Computed values

NaTl2AsO4 (space group P21/m, No. 11) was studied in DFT (r2SCAN), where its energy above the ground-state hull equals 19 meV atom⁻¹, its E_coh equals 3.83 eV atom⁻¹, its theoretical density equals 6.82 g cm⁻³ and its heat of formation with spin-orbit effects included equals -1.352 eV atom⁻¹.

Sc5ZrAl6 (space group Immm, No. 71) was studied in DFT (r2SCAN), where its electric field gradient Vzz at Zr equals 0.32 ×10²¹ V/m², its asymmetry parameter η of the Zr EFG tensor equals 0.49, its unsigned quadrupole coupling constant (QCC) of Zr equals 1.36 MHz and its highest Zr NQR frequency equals 0.391 MHz.

Within hybrid DFT (HSE06), Rb2PdP2 (space group Cmcm, No. 63) is found to have a theoretical smallest direct gap of 1.99 eV and a theoretical Eg^SOC of 1.76 eV.

Mg2CrTa2O8 (space group P-1, No. 2) was studied in r2SCAN+U, where its elastic stiffness C11 equals 277 GPa, its elastic stiffness C12 equals 99.1 GPa, its elastic stiffness C13 equals 92.3 GPa, its elastic stiffness C22 equals 215 GPa, its elastic stiffness C23 equals 85.5 GPa and its elastic stiffness C33 equals 205 GPa.